Within LDA on r2SCAN+rVV10 geometries, a free-standing (-101) film of 8 cation layers cut from monoclinic (P21/c) ZrO2 (with 5 H2O taken up on each face per 35 Å² cell) (remark: not checked against measurements; some molecules are loosely bound and turn easily; sensitive to the arrangement of H) is found to have a magnitude of the vacuum-level offset between the two faces of 0.00 eV. an unsupported (110) nanosheet comprising 6 cationic layers of t-HfO2 (P42/nmc) (3 adsorbed H2O per face per 26 Å² surface unit cell, indices based on a 3.6 × 3.6 × 5.2 Å unit cell) was studied in HSE06 on r2SCAN+rVV10 geometries (remark: not checked against measurements; some molecules are loosely bound and turn easily; sensitive to the arrangement of H), where its magnitude of the vacuum-level offset between the two faces equals 0.01 eV. a free-standing (100) film of 6 cation layers cut from β (C2/m) Ga2O3 (indexed on a 12.2 × 3.0 × 5.8 Å cell, 2×1 cell, with 1 NH3 taken up on each face per 35 Å² cell) was studied in r2SCAN on r2SCAN+rVV10 geometries (remark: not checked against measurements; sensitive to the arrangement of H), where its magnitude of the vacuum-level offset between the two faces equals 0.00 eV. a free-standing (101) film of 6 cation layers cut from rutile (P42/mnm) TiO2 (2×1 cell, with 5 H2O taken up on each face per 50 Å² cell) was studied in r2SCAN on r2SCAN+rVV10 geometries (remark: not checked against measurements; some molecules are loosely bound and turn easily; sensitive to the arrangement of H), where its magnitude of the vacuum-level offset between the two faces equals 0.28 eV. Within r2SCAN on r2SCAN+rVV10 geometries, free-standing α-Al2O3 in the corundum structure (R-3c, (01-12) slab, thickness = 8 cation layers) (1 adsorbed NH3 per face per 24 Å² surface unit cell, indices based on a 4.8 × 4.8 × 13.0 Å unit cell) (remark: not checked against measurements; sensitive to the arrangement of H) is found to have a magnitude of the vacuum-level offset between the two faces of 0.01 eV. an M-phase (P21/c) Hf0.5Zr0.5O2 (111) film with 5 layers of metal ions and vacuum on both sides (hafnium and zirconium occupying alternate planes, 3 H2O added to each face of the 49 Å² cell) was studied in LDA on r2SCAN+rVV10 geometries (remark: not checked against measurements; sensitive to the arrangement of H), where its magnitude of the vacuum-level offset between the two faces equals 0.04 eV. Within r2SCAN+rVV10, a free-standing (01-11) film of 6 cation layers cut from hexagonal (P-3m1) La2O3 (2×1 slab supercell, top and bottom each binding 1 NH3 per 55 Å² cell, (hkl) in the 3.9 × 3.9 × 6.1 Å setting) (remark: not checked against measurements; sensitive to the arrangement of H) is found to have a magnitude of the vacuum-level offset between the two faces of 0.00 eV and a shift in bulk-based ionization potential from the bare-slab value (averaged over both surfaces) of -0.09 eV. a free-standing (110) film of 8 cation layers cut from cubic (fluorite, Fm-3m) CeO2 (with 2 H2O taken up on each face per 42 Å² cell) was studied in r2SCAN on r2SCAN+rVV10 geometries (remark: not checked against measurements; sensitive to the arrangement of H), where its magnitude of the vacuum-level offset between the two faces equals 0.01 eV.